Calculated properties

According to PBEsol, neutral carbon at an interstitial site (C_i) in AuPd14Zr [P4/mmm] (32-atom cell, chemical potentials of the pure elements) has a defect formation energy of 0.64 eV.

According to LDA, a (1 0 0) slab of ZnHg2Cd2S5 [I-4m2] (8.1 Å slab) has an electron affinity (EA) of 4.39 eV.

According to r²SCAN, a (11-20) slab of InLaO3 [P6_3/mmc] (7.6 Å slab) has a specific surface energy of 0.99 J/m2.

At the r²SCAN level, a (0 1 0) slab of Cu9Ag [C2/m] (7.2 Å slab) (remark: doubtful) shows a D(E) averaged from about 0.2 eV below to about 0.2 eV above E_F of 0.311 states/eV per atom.

According to MS0, a neutral silicon vacancy defect (Vac_Si) (next to 2 Si and 2 Sn) in Sn3Si5 [P-4m2] (Sn-rich environment, 32 atoms per supercell) (remark: doubtful: it includes the strain energy of another functional's geometry) has a defect formation energy of 3.04 eV.

According to PBEsol, a (0 1 0) slab of TiZr2N2 [C2/m] (9.2 Å slab) has an electron work function of 3.38 eV.

At the SG4 level, BaCa3Al8 [P3m1] shows a D(E) averaged from about 0.4 eV below to about 0.4 eV above E_F of 0.507 states/eV per atom.

At the r²SCAN level, a neutral aluminum-on-platinum antisite (Al_Pt) in Al2NiPtTi2 [P-6m2] (36-atom cell, chemical potentials of the pure elements) (remark: doubtful) shows a defect formation energy of 1.82 eV.